Calculated properties

According to HISS, MoSiGe (P3₂12, no. 153) (P = 9 GPa) has a calculated band gap of 0.6 eV.